Simulation summary

Ti5Si3(10-10) (P6_3/mcm)/Bi2Ti4O11(100) (C2/c) interface by r2SCAN+rVV10 (remark: this method failed a lab check: work of separation) -> ideal work of separation (W_sep) 3.06 J/m^2
a-Si0.9Mg0.1O1.9/SiGe3 insulator-semiconductor interface by dielectric-dependent PBE0 (remark: a learned potential made the glass; this method failed its lab check) -> calculated gate dielectric bandgap 8.870 eV
P63/mmc MnSb(10-10) on I4/mmm Gd2BiO2(001) by r2SCAN+rVV10 -> ideal work of separation (W_sep) 2.02 J/m^2, shortest interatomic distance across the interface 3.08 angstrom, interfacial contact potential 0.72 eV
R-3m CaGa2As2(10-14) on P4mm PbTiO3(100) by r2SCAN+rVV10 with HSE06 band edges -> VBO (CaGa2As2 − PbTiO3) 3.05 eV, CBO (CaGa2As2 − PbTiO3) 0.60 eV